Q: What does DFT-PBEsol give for N_i× in A15 Zr3Hg (32-atom host supercell)?
A: The largest shift of a host atom is 0.105 Å.

Q: What does DFT-PBE give for C_i× in Hf2TiWSi8 (C222) (24-atom host supercell)?
A: The largest shift of a host atom is 0.412 Å.

Task: estimate the DFT-PBEsol result for V_Co× in cubic CoGe (32-atom host supercell).
Answer: largest shift of a host atom 0.094 Å

Task: estimate the DFT-r2SCAN result for Li_i× in GeSi3O8 (Cmmm) (24-atom host supercell).
Answer: largest shift of a host atom 0.160 Å

Q: What does DFT-PBE give for a neutral Li interstitial in Sn2GeSiO8 (Cmm2) (24-atom cell)?
A: The largest shift of a host atom is 0.137 Å.

Task: estimate the DFT-PBEsol result for Pb_i× in Pb5Sn2S4Se3 (C2) (28-atom host supercell).
Answer: largest shift of a host atom 0.982 Å

Q: What does DFT-r2SCAN give for La_i× in La5Sb3 (P63/mcm) (32-atom host supercell) (remark: doubtful: the result may have an error that comes from the set-up or the analysis)?
A: The largest shift of a host atom is 2.349 Å.

Task: estimate the DFT-PBEsol result for C_i× in fcc Cu (27-atom host supercell).
Answer: largest shift of a host atom 0.106 Å

Task: estimate the DFT-r2SCAN result for V_O× (next to 1 W) in WMoO6 (P4mm) (32-atom host supercell).
Answer: largest shift of a host atom 0.452 Å

Task: estimate the DFT-PBE result for a neutral Li interstitial in LiSnCl3 (R3c) (30-atom cell).
Answer: largest shift of a host atom 1.744 Å

Q: What does DFT (LDA) give for Ge_i× in SnGe (P-3m1) (36-atom host supercell)?
A: The largest shift of a host atom is 2.180 Å.

Q: What does DFT-PBEsol give for H_i× in VGe3 (Pm-3n) (32-atom host supercell)?
A: The largest shift of a host atom is 0.208 Å.